Computed values

Crystal  Space group  System  Method  Remark  Surface energy [J m⁻²]
WMoGe2Si2  Amm2, No. 38  (0 1 0) surface, 9.3 Å film  PBE  -  1.87
BaTaS3  P63/mmc, No. 194  (10-10) surface, 18.0 Å film  PBEsol  doubtful: it includes the strain energy of another functional's geometry  0.34
OsRuAs4  P2/m, No. 10  (1 1 0) surface, 5.3 Å film  MACE-MPA-0 (machine-learned potential)  -  0.99
ordered Ta0.25Nb0.75Ru  Cmmm, No. 65  (0 1 0) surface, 12.0 Å film  PET-MAD-S 1.6 (machine-learned potential)  -  2.99